dissociation of adsorbed CH3CH(CH3)OH into adsorbed CH3C(CH3)OH and H on Rh(111) at an EtCp precoverage of 1.9 nm⁻², 1.57 nm² of surface per periodic cell; harmonic transition-state theory on rev-vdW-DF2 (remark: this method missed its lab check on clean surfaces' barriers; may be too fast, as any rise to the separated fragments isn't counted); log10 of the forward rate constant in s⁻¹ (200 °C) 6.0; log10 of the forward rate constant in s⁻¹ (300 °C) 7.2; log10 of the forward rate constant in s⁻¹ (400 °C) 8.1
the reaction MoF5* → MoF4* + F* on Mo(110) precovered with 10.7 Si per nm², 1.12 nm² cell; harmonic transition-state theory on RPBE//rev-vdW-DF2 (remark: a ligand has nearly left the adsorbed molecule; may be too fast, as any rise to the separated fragments isn't counted); log10 of the forward rate constant in s⁻¹ (200 °C) 12.5; log10 of the forward rate constant in s⁻¹ (300 °C) 12.5; log10 of the forward rate constant in s⁻¹ (400 °C) 12.5
the reaction CH2CC(O)O* → CHCC(O)O* + H* on Ir(100); harmonic transition-state theory on RPBE//rev-vdW-DF2; log10 of the forward rate constant in s⁻¹ (200 °C) 8.9; log10 of the forward rate constant in s⁻¹ (300 °C) 9.7; log10 of the forward rate constant in s⁻¹ (400 °C) 10.2; log10 of the backward rate constant in s⁻¹ (300 °C, per site at unit coverages) 7.1
reaction Ru(acac)2(CO)2* + O* → Ru(acac)2(CO)* + CO2* on Ru(0001) precovered with 7.5 O per nm², 1.59 nm² cell, acac: acetylacetonate; harmonic transition-state theory on optB88-vdW//rev-vdW-DF2 (remark: the same calculation in rev-vdW-DF2 missed its lab check on clean surfaces' barriers; only an estimate, as no saddle converged; may be too fast, as any rise to the separated fragments isn't counted); log10 of the forward rate constant in s⁻¹ (200 °C, per site at unit coverages) -6.1; log10 of the forward rate constant in s⁻¹ (300 °C, per site at unit coverages) -2.8; log10 of the forward rate constant in s⁻¹ (400 °C, per site at unit coverages) -0.5